Computed values

a learned potential, on a structure that the potential relaxed and DFT didn't gives AgCu2S4 [P-3m1] a volume by a learned potential, on a structure that it relaxed and DFT didn't of 18.57 Å³ per atom, a formation energy by a learned potential, on a structure that it relaxed and DFT didn't of -0.022 eV per atom and an energy above rivals by a learned potential, on a structure that it relaxed and DFT didn't of 140 meV per atom.